When Sr2YAgSe4 (P2/m) (at 4 GPa) is calculated with r2SCAN, the a is 7.183 Å, the lattice constant b is 4.190 Å, the c-axis length is 7.240 Å, the theoretical density is 5.574 g/cm³, the mean nearest-neighbour distance is 2.892 Å and the shortest Y–X distance (X in the first shell) is 2.839 Å.
We ran HSE06 on monoclinic TiZr5 (C2/m) and found that its electronic DOS in a window of about ±0.2 eV centered on the Fermi energy is 1.222 states/eV per atom.
We ran r2SCAN on monoclinic Cs2K3LiF6 (C2) and found that its average distance from the K site to its 5 nearest neighbors is 2.545 Å.
We ran HSEsol on tetragonal MgCdSe2 (P4/mmm) and found that its average volume per atom is 21.3 A^3/atom.
We ran HSE06 on monoclinic InAlSe2 (Cm) and found that its average volume per atom is 28.4 A^3/atom.
When rhombohedral KHCl2 (R-3m) is calculated with r2SCAN+D3(BJ), the static dielectric constant ε_0 is 8.2.
When rhombohedral SrCa2TeO6 (R-3) is calculated with HSE06 (remark: doubtful), the hole effective mass m_h* harmonically averaged over directions is 2.711 m0.
When rhombohedral InSc3SeTe5 (R3m) is calculated with rVV10 (remark: without LO-TO splitting), the highest-frequency Γ mode without LO–TO splitting is 239 1/cm.
We ran HSE06 on orthorhombic Cu2CdGeTe2Se2 (Fmm2) and found that its E_form is -0.37 eV atom⁻¹.
When BeSiP2 (I-42d) is calculated with LDA, the E_form is -0.40 eV atom⁻¹.
When cubic YScZnAg (F-43m) is calculated with optB88-vdW, the E_form is -0.35 eV atom⁻¹.
When rhombohedral MgZn2In2O6 (R3m) is calculated with r2SCAN+D3(BJ)-ATM, the computed band gap is 1.16 eV.
We ran PBEsol on tetragonal TaNbN (P4/nmm) and found that its stiffness matrix element C33 is 428.0 GPa, its stiffness matrix element C44 is 94.28 GPa, its Poisson's ratio ν_H in the Hill approximation is 0.307, its polycrystalline longitudinal sound velocity is 5.934 km/s, its isotropic aggregate V_S is 3.132 km/s and its θ_D from the mean sound velocity is 445.1 K.
When zinc blende SiGe is calculated with MS2, the average volume per atom is 21.4 A^3/atom.
When tetragonal Mg2ScAu (P4mm) is calculated with HSE06 (remark: doubtful: it includes the strain energy of another functional's geometry), the E_form is -0.41 eV atom⁻¹.
We ran HSE06 on BaMgCu (P-6m2) and found that its lowest zone-center optical phonon frequency (negative if imaginary) is 73.00 1/cm.